Calculated properties

r2SCAN-D4/SMD//B3LYP-D4 with 12 explicit outer waters gives the reduction half-reaction of [Cu(C$_6$H$_{12}$NO$_4$)(H$_2$O)$_2$]⁺ in aqueous solution, [Cu(C$_6$H$_{12}$NO$_4$)(H$_2$O)$_2$]⁺ + e⁻ → [Cu(C$_6$H$_{12}$NO$_4$)(H$_2$O)] + H$_2$O (ligand, in any protonation state: bicinate) (remark: the method's mean absolute error on like measurements is 0.30 V) a standard reduction potential vs. SHE of -0.52 V. r2SCAN-D4/SMD//B3LYP-D4 with no outer waters and a literature proton hydration energy predicts that the aqueous redox couple [Ni(NH$_3$)$_6$]³⁺/[Ni(NH$_3$)$_6$]²⁺, written as [Ni(NH$_3$)$_6$]³⁺ + e⁻ ⇌ [Ni(NH$_3$)$_6$]²⁺ (remark: the same calculation in ωB97M-V/SMD missed its lab check; the method's mean absolute error on like measurements is 0.26 V) has a standard reduction potential vs. SHE of 1.08 V. LC-ωPBE-D3(BJ)/SMD//B3LYP-D4 with no outer waters and a literature proton hydration energy gives the aqueous half-reaction [Ru(NH3)3(H2O)4]⁴⁺ + e⁻ ⇌ [Ru(NH3)3(H2O)3]³⁺ + H2O (remark: the same calculation in ωB97M-V/SMD missed its lab check; the method's mean absolute error on like measurements is 0.44 V) a standard reduction potential vs. SHE of 3.23 V. ωB97M-V/SMD//B3LYP-D4 with no outer waters gives the aqueous reduction half-cell reaction [WOF(OH)$_2$(H$_2$O)$_2$] + H⁺ + e⁻ ⇌ [WF(OH)$_3$(H$_2$O)$_2$] (remark: this method missed its lab check; the method's mean absolute error on like measurements is 0.49 V) a standard reduction potential vs. SHE of -0.87 V. r2SCAN-D4/SMD//B3LYP-D4 with 12 explicit outer waters gives the aqueous half-reaction [Ce(C2O4)(H2O)6]²⁺ + H2O + e⁻ ⇌ [Ce(C2O4)(H2O)7]⁺ (ligand, in any protonation state: oxalate) (remark: the method's mean absolute error on like measurements is 0.30 V; Ce's f orbital was held fixed, which can move it by several kJ/mol) a standard reduction potential vs. SHE of 0.73 V. r2SCAN-D4/SMD//B3LYP-D4 with 12 explicit outer waters predicts that the aqueous reduction [WO$_2$Cl$_2$(OH)$_2$]²⁻ + H⁺ + e⁻ → [WOCl$_2$(OH)$_3$]²⁻ (remark: the method's mean absolute error on like measurements is 0.30 V) has a standard reduction potential vs. SHE of -0.76 V. ωB97M-V/SMD//B3LYP-D4 with no outer waters and a literature proton hydration energy gives the aqueous half-reaction [Ru(NH3)6(H2O)]⁴⁺ + e⁻ ⇌ [Ru(NH3)6]³⁺ + H2O (remark: this method missed its lab check; the method's mean absolute error on like measurements is 0.49 V) a standard reduction potential vs. SHE of 2.77 V. LC-ωPBE-D3(BJ)/SMD//B3LYP-D4 with no outer waters and a literature proton hydration energy gives the aqueous half-reaction [Cu(C2H3O2)3(H2O)2]⁻ + e⁻ ⇌ [Cu(C2H3O2)3]²⁻ + 2 H2O (ligand, in any protonation state: acetate) (remark: the same calculation in ωB97M-V/SMD missed its lab check; the method's mean absolute error on like measurements is 0.44 V) a standard reduction potential vs. SHE of -0.04 V. r2SCAN-D4/SMD//B3LYP-D4 with no outer waters and a literature proton hydration energy predicts that the one-electron reduction of aqueous [Cu(C$_3$H$_5$O$_3$)(H$_2$O)$_4$]⁺ to neutral [Cu(C$_3$H$_5$O$_3$)(H$_2$O)$_2$] with release of 2 H$_2$O (ligand, in any protonation state: L-lactate) (remark: the same calculation in ωB97M-V/SMD missed its lab check; the method's mean absolute error on like measurements is 0.26 V) has a standard reduction potential vs. SHE of 0.17 V. r2SCAN-D4/SMD//B3LYP-D4 with no outer waters and a literature proton hydration energy gives the aqueous [WF$_4$(OH)(H$_2$O)]⁰/⁻ redox couple (remark: the same calculation in ωB97M-V/SMD missed its lab check; the method's mean absolute error on like measurements is 0.26 V) a standard reduction potential vs. SHE of -0.67 V. ωB97M-V/SMD//B3LYP-D4 with no outer waters and a literature proton hydration energy gives the aqueous one-electron couple [TiF(OH)$_4$]⁻ + e⁻ ⇌ [TiF(OH)$_4$]²⁻ (remark: this method missed its lab check; the method's mean absolute error on like measurements is 0.49 V) a standard reduction potential vs. SHE of -1.39 V. r2SCAN-D4/SMD//B3LYP-D4 with 12 explicit outer waters predicts that the aqueous [WOF$_3$(OH)(H$_2$O)]⁰/⁻ redox couple (remark: the method's mean absolute error on like measurements is 0.30 V) has a standard reduction potential vs. SHE of -0.69 V. LC-ωPBE-D3(BJ)/SMD//B3LYP-D4 with no outer waters predicts that aqueous [TiOCl$_3$(H$_2$O)$_2$]⁻ + H⁺ + e⁻ → [TiCl$_3$(OH)(H$_2$O)$_2$]⁻ (remark: the same calculation in ωB97M-V/SMD missed its lab check; the method's mean absolute error on like measurements is 0.44 V) has a standard reduction potential vs. SHE of 0.17 V. r2SCAN-D4/SMD//B3LYP-D4 with 12 explicit outer waters predicts that the aqueous half-reaction [TiF6]²⁻ + e⁻ ⇌ [TiF6]³⁻ (remark: the method's mean absolute error on like measurements is 0.30 V) has a standard reduction potential vs. SHE of -1.26 V. r2SCAN-D4/SMD//B3LYP-D4 with no outer waters gives the aqueous reduction half-cell reaction [VOF$_2$(H$_2$O)$_3$] + H⁺ + e⁻ ⇌ [VF$_2$(OH)(H$_2$O)$_3$] (remark: the same calculation in ωB97M-V/SMD missed its lab check; the method's mean absolute error on like measurements is 0.26 V) a standard reduction potential vs. SHE of -0.02 V. ωB97M-V/SMD//B3LYP-D4 with no outer waters and a literature proton hydration energy predicts that the aqueous half-reaction [Cu(NH3)5(H2O)]³⁺ + e⁻ ⇌ [Cu(NH3)5]²⁺ + H2O (remark: this method missed its lab check; the method's mean absolute error on like measurements is 0.49 V) has a standard reduction potential vs. SHE of 2.55 V. r2SCAN-D4/SMD//B3LYP-D4 with 12 explicit outer waters predicts that the aqueous half-reaction [SnCl2(OH)2(H2O)2] + 2 H⁺ + 2 e⁻ ⇌ [SnCl2(H2O)] + 3 H2O (remark: the method's mean absolute error on like measurements is 0.30 V) has a standard reduction potential vs. SHE of 0.15 V. PBE0-D3(BJ)/SMD//B3LYP-D4 with 12 explicit outer waters gives the aqueous redox couple [Ni(NH$_3$)$_3$(H$_2$O)$_3$]³⁺/[Ni(NH$_3$)$_3$(H$_2$O)$_3$]²⁺, written as [Ni(NH$_3$)$_3$(H$_2$O)$_3$]³⁺ + e⁻ ⇌ [Ni(NH$_3$)$_3$(H$_2$O)$_3$]²⁺ (remark: the method's mean absolute error on like measurements is 0.19 V) a standard reduction potential vs. SHE of 2.10 V. ωB97M-V/C-PCM//B3LYP-D4 with no outer waters predicts that aqueous [WO$_2$Cl(OH)$_2$(H$_2$O)]⁻ + H⁺ + e⁻ → [WOCl(OH)$_3$(H$_2$O)]⁻ (remark: the same calculation in ωB97M-V/SMD missed its lab check) has a standard reduction potential vs. SHE of -0.41 V. ωB97M-V/SMD//B3LYP-D4 with 12 explicit outer waters gives the one-electron reduction of aqueous [Cu(C$_3$H$_6$NO$_2$)(H$_2$O)$_4$]⁺ to neutral [Cu(C$_3$H$_6$NO$_2$)(H$_2$O)] with release of 3 H$_2$O (ligand, in any protonation state: β-alaninate) (remark: the method's mean absolute error on like measurements is 0.19 V) a standard reduction potential vs. SHE of -0.06 V. ωB97M-V/SMD//B3LYP-D4 with 12 explicit outer waters plus a DLPNO-CCSD(T) correction found without them gives the aqueous half-reaction [PtCl2(OH)2(H2O)2] + 2 e⁻ ⇌ [PtCl2(OH)2]²⁻ + 2 H2O (remark: the method's mean absolute error on like measurements is 0.08 V) a standard reduction potential vs. SHE of 0.67 V. r2SCAN-D4/SMD//B3LYP-D4 with 12 explicit outer waters gives the aqueous redox pair [Cu(C$_2$H$_6$O$_2$)(H$_2$O)$_5$]²⁺ / [Cu(C$_2$H$_6$O$_2$)(H$_2$O)$_2$]⁺ + 3 H$_2$O (ligand, in any protonation state: ethylene glycol) (remark: the method's mean absolute error on like measurements is 0.30 V; a species often fell apart among outer waters) a standard reduction potential vs. SHE of 0.13 V.